DFT results

| Formula | Space group | Case | Functional | Remark | Result |
|---|---|---|---|---|---|
| As1 In2 Sb1 | R3m | ε_[1-100] = +2%, uniaxial | PBEsol | - | lattice parameter a 4.521 Å; c-axis length 43.54 Å; ρ 5.590 g cm⁻³; mean nearest-neighbor separation 2.702 Å; minimum distance from In to its nearest neighbors 2.634 Å; d_max from In to its first coordination shell 2.830 Å |
| Co4 Fe2 In1 Pb1 | R-3m | - | PBEsol | doubtful | DOS within ~0.2 eV of EF 0.328 states/eV per atom; spin polarisation of the electronic states near the Fermi level 16.69 % |
| CaFCl | P4/nmm | +1.5% biaxial strain in the (001) plane | r2SCAN+D3(BJ) | - | conduction-band effective mass 0.64 m_e |
| ZrSi2N4 | P21/m | - | PBE0@PBE | - | computed lowest direct band-gap energy E_dir 4.005 eV |